compound, system, method, remark, "core-level N 1s binding energy (from the vacuum level of the adsorbate-free surface, calibrated to one measured line) [eV]", core-level N 1s binding-energy shift (relative to the substrate's own line) [eV]
a-Si3N4 surface at coverages of 4.3 nm⁻² for NH2 and 4.3 nm⁻² for NH, "surface N atom (bonded to 2 H and Si, and to B of the adsorbate; 0.9 Å below the adsorbate-free surface's top heavy atom) beside intact adsorbed BF3, θ = 0.86 nm⁻²", HSE06 ΔSCF on r2SCAN+rVV10 geometries, "its lab check passed, but had no case like this; one small patch, and a learned potential made the glass; the surface is metastable, as it has a lower form", 404.16, 3.09